Simulation summary

Task: estimate the r2SCAN molecular dynamics result for the Si primary knock-on atom (PKA) in Si (space group Fd-3m) (primary knock-on atom with 4 bonds to Si, given 24.8 eV of kinetic energy along [0.29 0 -1], 44° from head-on with a bonded neighbor, aimed 1.4 Å wide of the Si atom 4.3 Å ahead, one 144-atom simulation at 0 K).
Answer: PKA displacement magnitude Δr(t = 36.24 fs) 3.42 angstrom, PKA displacement magnitude Δr(t = 55.14 fs) 3.66 angstrom and PKA displacement magnitude Δr(t = 82.2 fs) 3.41 angstrom

Task: estimate the r2SCAN molecular dynamics result for the Si primary knock-on atom (PKA) in N4Si3 (β-Si3N4 structure, supercell of 182 atoms at 0 K, struck atom bound to 4 N and launched with 74 eV at approx. 3° to [-1010], 55° from the vector to a bonded atom, N at forward distance 3.2 Å and lateral offset 0.9 Å, one simulation).
Answer: PKA displacement magnitude Δr(t = 413.92 fs) 5.30 angstrom

Task: estimate the r2SCAN molecular dynamics result for the O primary knock-on atom (PKA) in Al2O3 (corundum-type, 4-fold Al coordination, 190-atom cell, T = 0 K, single 24.8 eV recoil event along [-0.2 -0.8 1 -0.17], 61° from the vector to a bonded neighbor, aimed to pass 0.9 Å from the Al atom 3.1 Å ahead).
Answer: PKA displacement magnitude Δr(t = 28.36 fs) 2.41 angstrom, PKA displacement magnitude Δr(t = 43.68 fs) 2.53 angstrom, PKA displacement magnitude Δr(t = 61.85 fs) 2.69 angstrom, PKA displacement magnitude Δr(t = 95.3 fs) 2.37 angstrom, PKA displacement magnitude Δr(t = 140.3 fs) 2.38 angstrom and PKA displacement magnitude Δr(t = 207.8 fs) 2.68 angstrom

Task: estimate the r2SCAN molecular dynamics result for a recoiling O atom in HfO2 (monoclinic baddeleyite structure, axes a < b < c, β = 99°, bonded to 4 Hf, 192-atom cell at 0 K, kicked along [0.17 -1 0.28], 30° from pointing at a bonded neighbour, on a line that passes 1.1 Å from the Hf atom 1.9 Å ahead, one trajectory after a recoil of 35.7 eV).
Answer: PKA displacement magnitude Δr(t = 2.71 fs) 0.55 angstrom, PKA displacement magnitude Δr(t = 3.81 fs) 0.76 angstrom, PKA displacement magnitude Δr(t = 5.53 fs) 1.05 angstrom, PKA displacement magnitude Δr(t = 8.27 fs) 1.35 angstrom, PKA displacement magnitude Δr(t = 12.26 fs) 1.71 angstrom and PKA displacement magnitude Δr(t = 19.14 fs) 2.33 angstrom